DFT results

P-6m2 NbN (10-12)/P-4m2 HgCdTe2 (001) [zincblende (100)] stack, coincidence cell 2 by r2SCAN+rVV10 with HSE06 band edges (remark: this method failed a lab check: a barrier's change between two metals on one substrate) => Schottky barrier Φn -0.257 eV, Schottky barrier Φp 0.690 eV
interface of Al0.75Ga0.25As0.0625Sb0.9375 with InAs on a (001) AlSb substrate by HSE06+SOC => conduction band offset of InAs with respect to Al0.75Ga0.25As0.0625Sb0.9375 -1.39 eV, valence band offset of Al0.75Ga0.25As0.0625Sb0.9375 with respect to InAs 0.221 eV, theoretical energy gap of Al0.75Ga0.25As0.0625Sb0.9375 1.34 eV, theoretical energy gap of InAs 0.175 eV
I-43m Li3NbO4 (110) on a P42/mnm TiO2 (101) substrate by r2SCAN+rVV10 => W_sep 1.14 J m⁻², shortest nearest-neighbor distance across the interface 1.77 Å, dipole potential step across the interface -0.902 eV
Pnma YScO3(001) on R-3m CaCN2(11-20) by r2SCAN+rVV10 => W_sep 1.47 J m⁻², shortest nearest-neighbor distance across the interface 2.15 Å, dipole potential step across the interface 0.985 eV
vertical SnSe2/BiI3 heterostructure of monolayers by r2SCAN+rVV10 => interlayer adhesion energy 10.2 meV/Å^2, interlayer distance d 3.65 Å, interlayer dipole step 0.0408 eV
vertical YOBr/WSTe heterostructure of monolayers by r2SCAN+rVV10 => interlayer adhesion energy 13.5 meV/Å^2, interlayer distance d 3.74 Å, interlayer dipole step -0.0701 eV
Fm-3m TiC (100) on a P-4m2 AlGaAs2 (100) [zincblende (110)] substrate by r2SCAN+rVV10 (remark: this method failed a lab check: work of separation) => W_sep 1.10 J m⁻²
As3Ca3Ga [Pnma, no. 62] by r²SCAN => G 32 GPa, Young's modulus 80 GPa
double-layer PbBi2Te2S2 by r2SCAN+rVV10 => normal interface stiffness (Knn) 32.0 GPa/nm, shear stiffness 13.5 GPa/nm, vertical separation Δz from the lower layer's top atom to the upper layer's bottom atom 3.17 Å
I41/amd BaCu2O2 (001) on a Fd-3m Si (110) substrate, coincidence cell 3 by r2SCAN+rVV10 => W_sep 1.76 J m⁻², shortest nearest-neighbor distance across the interface 1.68 Å, dipole potential step across the interface -3.23 eV
Cmcm FeAl6 (100) on a R3m MoS2 (0001) substrate, coincidence cell 2 by r2SCAN+rVV10 => shortest nearest-neighbor distance across the interface 2.50 Å, dipole potential step across the interface -0.733 eV
Fm-3m Al (111)/R-3m Sr3V2O8 (0001) stack by r2SCAN+rVV10 with HSE06 band edges (remark: this method failed a lab check: a barrier's change between two metals on one substrate) => Schottky barrier Φn 0.621 eV, Schottky barrier Φp 4.61 eV
Fm-3m Cu(100) on I-42m Cu2WS4(001) by r2SCAN+rVV10 (remark: this method failed a lab check: work of separation) => W_sep 0.887 J m⁻²
P42/mnm RuO2(100) on Fm-3m BaF2(110) by r2SCAN+rVV10 => shortest nearest-neighbor distance across the interface 2.10 Å, dipole potential step across the interface 3.27 eV
R-3m RbNdO2 (0001)/P63mc ZnO (0001)B heterojunction, coincidence cell 3 by r2SCAN+rVV10 with HSE06 band edges (remark: 4f levels left out) => valence band offset of RbNdO2 with respect to ZnO -0.618 eV, conduction band offset of RbNdO2 with respect to ZnO 1.65 eV
Pnma CaMnO3 (100)/Fm-3m HfO2 (110) heterojunction by r2SCAN+rVV10 with HSE06 band edges => valence band offset of CaMnO3 with respect to HfO2 -0.294 eV, conduction band offset of CaMnO3 with respect to HfO2 -3.82 eV
Ti3VC4 [Pm-3m] by r²SCAN => density 5.14 g/cm^3, cohesive energy 7.01 eV/atom, DOS at the Fermi level 0.288 per eV per atom
ScAs/GaAs (001) Schottky contact by r²SCAN => interface energy 0.914 J m⁻²
Pnma Ca2Sn(001) on P4/nmm Ba2OTe(001) by r2SCAN+rVV10 => W_sep 0.527 J m⁻², shortest nearest-neighbor distance across the interface 3.19 Å, dipole potential step across the interface 0.956 eV
Fm-3m Al (111) on a Pnma Ni3B (010) substrate by r2SCAN+rVV10 => W_sep 4.58 J m⁻², shortest nearest-neighbor distance across the interface 2.21 Å, contact potential Vc -0.801 eV
Pnma Sb2S3(100) on F-43m AlP(110) by r2SCAN+rVV10 with HSE06 band edges => valence band offset of Sb2S3 with respect to AlP -0.202 eV, conduction band offset of Sb2S3 with respect to AlP -0.683 eV
Fe3Ga3Mn2 [Cm, no. 8] by r²SCAN => average volume per atom 13.1 Å3/atom
Fm-3m ScS (100) on a C2/m Ni3Sn4 (100) substrate by r2SCAN+rVV10 => shortest nearest-neighbor distance across the interface 2.08 Å
chalcopyrite As2MgSi by derived from HSE06 and from an estimate of the branch point (r2SCAN) => shifted branch point energy EBP measured from the valence band edge 0.702 eV